Computed values

ScGa2AlN4 (P3m1)
functional: DFT (PBE)
length of lattice vector a: 3.266 angstrom
c-axis lattice parameter: 10.56 angstrom
theoretical density: 4.553 g/cm^3
average nearest-neighbor distance: 1.964 angstrom
shortest Al–X distance (X in the first shell): 1.890 angstrom
maximum distance from Al to its first-shell neighbors: 1.960 angstrom

SrCeCuO4 (I4mm)
functional: SevenNet-l3i5 (machine-learned potential)
V/N: 13.4 Å3/atom

indium sulphide (R-3m), uniaxially strained by +1% along [1-100]
functional: PET-OMat-S+D3(BJ) (machine-learned potential)
E_strain: 0.640 meV/atom
longitudinal stress in uniaxial tension (+) or compression (−): 0.923 GPa

In3P2As (I-4m2)
functional: DFT (PBE)
V/N: 27.3 Å3/atom

Ag5Cu2Al5 (P3m1), strained +4.5% in shear between [1-100] and [11-20]
functional: optB88-vdW
D(E) averaged from about 0.4 eV below to about 0.4 eV above E_F: 0.327 states/eV per atom
shear stress component: 0.650 GPa

Zn2Mn2AsSb (P4mm)
functional: DFT (PBEsol)
D(E) averaged from about 0.2 eV below to about 0.2 eV above E_F: 0.688 states/eV per atom
spin polarization near the Fermi level: 6.55 %
maximum atom-resolved spin moment: 2.794 μB

KMn2O3 (R-3m)
functional: PBE+U
V/N: 17.3 Å3/atom

Pb2ZrTiO6 (I4mm)
functional: DFT (PBEsol)
length of lattice vector a: 5.661 angstrom
c-axis lattice parameter: 8.309 angstrom
theoretical density: 8.100 g/cm^3
average nearest-neighbor distance: 2.045 angstrom
shortest Zr–X distance (X in the first shell): 1.934 angstrom
maximum distance from Zr to its first-shell neighbors: 2.350 angstrom